Calculated properties

Na4Be4AsP3 (#107), at 9 gigapascals
functional: evGW@r2SCAN
calculated E_g^dir: 2.734 eV